compound & case & functional & remark & result \\
\hline
benzotriazole adsorbed on bare monoclinic ZrO2(-111) & associative (non-dissociative) adsorption at 0.75 nm⁻² & r²SCAN+rVV10 & - & shortest bond from adsorbate N to surface Zr 2.48 Å; largest change in N-N bond length on adsorption -0.034 Å \\
the gas-phase dissociative ionization e⁻ + Mg(NH2)(NEtMe) → Mg(NEtMe)⁺ (rearranged) + NH2 + 2 e⁻ & - & CCSD(T)//ωB97X-D3(BJ) & not checked against measurements & thermochemical threshold energy at 0 K 10.25 eV \\